DFT results

Formula  Space group  Functional  Result
RbClO₄Ne  No. 216  r2SCAN  magnetic moment 0.00 μB/atom
V₄S₃Cl₂  No. 160  r2SCAN  volume 18.0 Å³/atom
lithium iron ruthenium oxide (Li₂Fe₃RuO₈)  No. 9  HSE06  formation energy -1.62 eV/atom
cesium lead iodide (CsPbI₃)  No. 148  HSE06  theoretical least direct gap 3.96 eV